compound; system; theory; remark; result
clean wurtzite ZnO(10-10); "C atom (in C2H3O2; bonded to 3 H and C) of reacted acetic acid (split into C2H3O2 (on Zn) and H (on O)), coverage 0.75 per nm²"; r²SCAN+rVV10; other products may be lower; "carbon–hydrogen bond length 1.09 Å; interatomic distance between bonded C atoms 1.50 Å; vertical position with respect to the top non-H surface atom prior to adsorption 3.7 Å"
clean Si₀.₅Ge₀.₅(100)-p(2×2) with buckled dimers; C atom (bonded to H and 2 C, and to Si of the surface) of intact adsorbed RuCp2, coverage 0.82 per nm²; r²SCAN+rVV10; "one random arrangement of the alloy; partly dissociated, with a bond stretched by over 18%"; "carbon–hydrogen bond length 1.10 Å; length of the shortest carbon–carbon bond 1.52 Å; longest C–C bond length 1.58 Å; adsorbate–surface C–Si bond length 1.95 Å; vertical position with respect to the top non-H surface atom prior to adsorption 1.2 Å"
hydroxylated (001) surface of anatase TiO₂ with 4.7 terminal OH groups per nm²; "C atom (in C2H4O; bonded to 3 H and C) of reacted MeCHO (turned into C2H5O2 (with OH from the slab, on Ti)), coverage 0.78 per nm²"; r²SCAN+rVV10; "the real surface's full reconstruction is left out; other products may be lower"; "carbon–hydrogen bond length 1.09 Å; interatomic distance between bonded C atoms 1.51 Å; vertical position with respect to the top non-H surface atom prior to adsorption 2.4 Å"
bare amorphous Al2O3; "C atom (bonded to 3 H and N; one of 2 alike) of intact adsorbed SiMe3(NMe2), coverage 0.90 per nm²"; r²SCAN+rVV10; "one small patch, and a learned potential made the glass; at best metastable, as a reacted form is lower"; "carbon–hydrogen bond length 1.09 Å; carbon–nitrogen bond length 1.49 Å; vertical position with respect to the top non-H surface atom prior to adsorption 2.3 Å"
OH-terminated m-ZrO₂(001) (7.5 bridging OH nm⁻²); "C atom (in C3H9Si; bonded to 3 H and Si; one of 3 alike) of the adsorbed product of the step O-H* + SiMe3(NMe2) → O-SiMe3* + HNMe2, coverage 0.93 per nm²"; r²SCAN+rVV10; the product may have lower forms; "carbon–hydrogen bond length 1.09 Å; carbon–silicon bond length 1.87 Å; vertical position with respect to the top non-H surface atom prior to adsorption 2.3 Å"
Si(100)-(2×1), with one H on each dimer atom; "C atom (in C5H7CuO2; bonded to 3 H and C; one of 2 alike) of the adsorbed product of the step Si-H* + Cu(acac)2 → Si-Cu(acac)* + Hacac, coverage 0.85 per nm²"; r²SCAN+rVV10; the product may have lower forms; "carbon–hydrogen bond length 1.09 Å; interatomic distance between bonded C atoms 1.50 Å; vertical position with respect to the top non-H surface atom prior to adsorption 3.8 Å"
amorphous InGaZnO4 with 6.9 OH per nm²; C atom (bonded to 2 H, C and In) of intact adsorbed (3-dimethylaminopropyl)dimethylindium, coverage 0.86 per nm²; r²SCAN+rVV10; "one small patch, and a learned potential made the glass; the surface is metastable, as it has a lower form; partly dissociated, with a bond stretched by over 18%; a bond of the surface opens"; "carbon–hydrogen bond length 1.09 Å; interatomic distance between bonded C atoms 1.54 Å; carbon–indium bond length 2.21 Å; vertical position with respect to the top non-H surface atom prior to adsorption 2.1 Å"
α-cristobalite SiO2(101) with 2.4 OSiMe3 and 2.4 OH per nm²; "C atom (in a molecule with no bond to the surface; bonded to 2 H, O and C) of intact adsorbed BuOH, coverage 0.61 per nm²"; r²SCAN+rVV10; one of several forms of this termination; "carbon–hydrogen bond length 1.10 Å; carbon–oxygen bond length 1.44 Å; interatomic distance between bonded C atoms 1.52 Å; vertical position with respect to the top non-H surface atom prior to adsorption -1.2 Å"
clean GaN(10-10); "C atom (in C2H7Si; bonded to 3 H and Si; one of 2 alike) of reacted SiHMe3 (split into C2H7Si (on N) and CH3 (on Ga)), coverage 1.01 per nm²"; r²SCAN+rVV10; other products may be lower; "carbon–hydrogen bond length 1.09 Å; carbon–silicon bond length 1.85 Å; vertical position with respect to the top non-H surface atom prior to adsorption 2.8 Å"
hexagonal La₂O₃ with a bare (0001) surface; C atom (bonded to H, O and 2 C) of intact adsorbed iPrOH, coverage 0.83 per nm²; r²SCAN+rVV10; -; "carbon–hydrogen bond length 1.10 Å; carbon–oxygen bond length 1.43 Å; length of the shortest carbon–carbon bond 1.51 Å; longest C–C bond length 1.52 Å; vertical position with respect to the top non-H surface atom prior to adsorption 2.7 Å"
bare β-Si3N4(0001); C atom (bonded to H, 2 C and Mg) of adsorbed MgCp2 (with a ligand detached from its metal), coverage 0.67 per nm²; r²SCAN+rVV10; "the surface is metastable, as it has a lower form; partly dissociated, with a bond stretched by over 18%; at best metastable, as a reacted form is lower"; "carbon–hydrogen bond length 1.08 Å; length of the shortest carbon–carbon bond 1.36 Å; longest C–C bond length 1.48 Å; carbon–magnesium bond length 2.50 Å; vertical position with respect to the top non-H surface atom prior to adsorption 2.3 Å"
clean Ta(110); "C atom (bonded to H, N and C, and to Ta of the surface; C-N 1.40 Å, C-C 1.43 Å, C-surface Ta 2.27 Å) of intact adsorbed pyridine, coverage 0.81 per nm²"; r²SCAN+rVV10; -; "carbon–hydrogen bond length 1.09 Å; vertical position with respect to the top non-H surface atom prior to adsorption 2.1 Å"
Mo(110), with half a layer of O in threefold hollows (2×1); "C atom (in C2H6In; bonded to 3 H and In; one of 2 alike) of the adsorbed product of the step InMe3 → InMe2* + Me*, coverage 0.89 per nm²"; r²SCAN+rVV10; the product may have lower forms; "carbon–hydrogen bond length 1.09 Å; carbon–indium bond length 2.14 Å; vertical position with respect to the top non-H surface atom prior to adsorption 2.4 Å"
hydroxylated β-Ga₂O₃(010) (5.8 terminal OH/nm², 5.8 bridging OH/nm²); "C atom (in C4H10GaO3; bonded to 3 H and C) of the adsorbed product of the step O-GaEt2* + O3 → O-GaEt(CH2CH2-OOOH)* (earlier: GaEt3 binds at O-H and loses Et as C2H6), coverage 0.73 per nm²"; r²SCAN+rVV10; the product may have lower forms; "carbon–hydrogen bond length 1.09 Å; interatomic distance between bonded C atoms 1.54 Å; vertical position with respect to the top non-H surface atom prior to adsorption 1.6 Å"
hydroxylated (-111) surface of monoclinic HfO₂ with 2.3 terminal and 2.3 bridging OH groups per nm²; "C atom (in C12H30N4W; bonded to 3 H and C; 4.7 Å above the adsorbate-free surface's top heavy atom; one of 3 alike) of reacted W(NtBu)2(NMe2)2 (turned into C12H31N4OW (with OH from the slab, on Hf and O)), coverage 0.57 per nm²"; r²SCAN+rVV10; other products may be lower; "carbon–hydrogen bond length 1.09 Å; interatomic distance between bonded C atoms 1.54 Å"
bare NiSi(010), in the setting Pnma, whose b is the shortest axis; "C atom (bonded to 2 H, N and C; C-N 1.49 Å, C-C 1.52 Å; one of 2 alike) of intact adsorbed SiH2(NEt2)2, coverage 0.44 per nm²"; r²SCAN+rVV10; "the thin slab distorts; the surface is metastable, as it has a lower form"; "carbon–hydrogen bond length 1.09 Å; vertical position with respect to the top non-H surface atom prior to adsorption 2.5 Å"
(2×2)-O_fcc/Ir(111) at θ_O = 0.25; C atom (bonded to 3 H and C) of intact adsorbed EtCOOH, coverage 0.98 per nm²; r²SCAN+rVV10; at best metastable, as a reacted form is lower; "carbon–hydrogen bond length 1.09 Å; interatomic distance between bonded C atoms 1.52 Å; vertical position with respect to the top non-H surface atom prior to adsorption 3.0 Å"
clean AlN(10-10); "C atom (bonded to H and 2 C, and to Al of the surface; one of 2 alike) of adsorbed RuCp2 (with a ligand detached from its metal), coverage 1.08 per nm²"; r²SCAN+rVV10; partly dissociated, with a bond stretched by over 18%; "carbon–hydrogen bond length 1.09 Å; length of the shortest carbon–carbon bond 1.41 Å; longest C–C bond length 1.44 Å; adsorbate–surface C–Al bond length 2.31 Å; vertical position with respect to the top non-H surface atom prior to adsorption 2.3 Å"
Ge(100)-(2×1), with one H on each dimer atom; "C atom (in C4H12NSi; bonded to 3 H and C; one of 2 alike) of the adsorbed product of the step Ge-H* + SiH2(NEt2)2 → Ge-SiH2(NEt2)* + HNEt2, coverage 0.78 per nm²"; r²SCAN+rVV10; the product may have lower forms; "carbon–hydrogen bond length 1.09 Å; interatomic distance between bonded C atoms 1.52 Å; vertical position with respect to the top non-H surface atom prior to adsorption 4.0 Å"
clean 4H-SiC (11-20); "C atom (bonded to 3 H and N; the higher in binding energy of 2 such) of intact adsorbed SiMe3(NMe2), coverage 0.93 per nm²"; r²SCAN+rVV10; at best metastable, as a reacted form is lower; "carbon–hydrogen bond length 1.09 Å; carbon–nitrogen bond length 1.50 Å; vertical position with respect to the top non-H surface atom prior to adsorption 2.3 Å"